Computed values

When LaOs2Si2 in I4/mmm is calculated with r²SCAN, the magnetization M is 0.00 μ_B/atom.
When NaCl-type ZrSe is calculated with r²SCAN, the magnetization M is 0.00 μ_B/atom.
We ran PBEsol on Si: the Si(001) surface with 1 Ga and 3 H added, structure 3bad0c and found that its energy difference ΔE with respect to the starting configuration is -0.40 eV.
We ran r²SCAN+U on layered LiVO2 in R-3m and found that its crystallographic density Dx is 4.17 g cm⁻³ and its signed distance to the hull of all other phases (positive above) is -46 meV atom⁻¹. Experimentally, it has a density of 4.4 g/cm³.